{"compound": "K3Na2SnP3", "space_group": "Cmce", "method": "r2SCAN+rVV10", "average Bader volume of K [Å3]": 24.0, "average Bader volume of Na [Å3]": 9.7, "average Bader volume of Sn [Å3]": 22.1, "average Bader volume of P [Å3]": 43.7}
{"compound": "Ti2O(PO4)2", "space_group": "P-1", "method": "r²SCAN", "average Bader volume of Ti [Å3]": 7.8, "average Bader volume of P [Å3]": 2.8, "average Bader volume of O [Å3]": 16.9}
{"compound": "Sc2Ti3Ge4", "space_group": "P21/c", "method": "r²SCAN", "average Bader volume of Sc [Å3]": 11.7, "average Bader volume of Ti [Å3]": 11.4, "average Bader volume of Ge [Å3]": 24.5}
{"compound": "C14H10ClN3S", "space_group": "P-1", "method": "r2SCAN+rVV10", "average Bader volume of C [Å3]": 10.5, "average Bader volume of H [Å3]": 6.4, "average Bader volume of N [Å3]": 13.6, "average Bader volume of S [Å3]": 31.2, "average Bader volume of Cl [Å3]": 30.8}
{"compound": "Ti2(PO4)3", "space_group": "R-3c", "method": "r²SCAN", "average Bader volume of Ti [Å3]": 6.7, "average Bader volume of P [Å3]": 2.8, "average Bader volume of O [Å3]": 16.2}
{"compound": "C12H12F3NO3S", "space_group": "P1", "method": "r2SCAN+rVV10", "average Bader volume of C [Å3]": 8.9, "average Bader volume of H [Å3]": 6.2, "average Bader volume of O [Å3]": 17.7, "average Bader volume of N [Å3]": 11.1, "average Bader volume of S [Å3]": 5.7, "average Bader volume of F [Å3]": 15.2}
{"compound": "K2Ni(H2P2O7)2·2H2O", "space_group": "P-1", "method": "r2SCAN+U", "average Bader volume of K [Å3]": 20.7, "average Bader volume of Ni [Å3]": 8.8, "average Bader volume of H [Å3]": 1.5, "average Bader volume of P [Å3]": 2.9, "average Bader volume of O [Å3]": 17.0}
{"compound": "ScNb", "space_group": "P21/m", "method": "r²SCAN", "average Bader volume of Sc [Å3]": 13.1, "average Bader volume of Nb [Å3]": 28.2}
{"compound": "Ba2RhN2", "space_group": "I4/mmm", "method": "r²SCAN", "average Bader volume of Ba [Å3]": 26.1, "average Bader volume of Rh [Å3]": 24.7, "average Bader volume of N [Å3]": 17.5}
{"compound": "ZnRh2Te4", "space_group": "Fd-3m", "method": "r2SCAN+rVV10", "average Bader volume of Zn [Å3]": 18.2, "average Bader volume of Rh [Å3]": 17.4, "average Bader volume of Te [Å3]": 30.2}
{"compound": "Mg3CoO4", "space_group": "Cmmm", "method": "r2SCAN+U", "average Bader volume of Mg [Å3]": 4.5, "average Bader volume of Co [Å3]": 8.9, "average Bader volume of O [Å3]": 13.2}
{"compound": "Ba3OSeS", "space_group": "P21/m", "method": "r2SCAN+rVV10", "average Bader volume of Ba [Å3]": 29.5, "average Bader volume of O [Å3]": 18.0, "average Bader volume of Se [Å3]": 47.2, "average Bader volume of S [Å3]": 37.6}
{"compound": "CaZr2Pd3", "space_group": "P4/mmm", "method": "r²SCAN", "average Bader volume of Ca [Å3]": 14.8, "average Bader volume of Zr [Å3]": 14.2, "average Bader volume of Pd [Å3]": 25.9}
{"compound": "ScIn3S6", "space_group": "R3", "method": "r²SCAN", "average Bader volume of Sc [Å3]": 10.3, "average Bader volume of In [Å3]": 15.6, "average Bader volume of S [Å3]": 27.2}
{"compound": "Hf2ZrIrN", "space_group": "Cmcm", "method": "r²SCAN", "average Bader volume of Hf [Å3]": 13.8, "average Bader volume of Zr [Å3]": 14.8, "average Bader volume of Ir [Å3]": 27.7, "average Bader volume of N [Å3]": 12.4}
{"compound": "Fe4CoSi", "space_group": "P4/mmm", "method": "r²SCAN", "average Bader volume of Fe [Å3]": 10.9, "average Bader volume of Co [Å3]": 11.8, "average Bader volume of Si [Å3]": 11.5}